First-principles data

Task: estimate the ωB97X-D3(BJ) result for gaseous NbCl4(NEtMe)⁺ (doublet, cation of: tetrachloro(ethylmethylamido)niobium) (remark: the ion is at best metastable).
Answer: maximum Hirshfeld spin population ρ_s(Cl) 0.06 and spin population on the NMeEt fragment from Hirshfeld analysis 0.90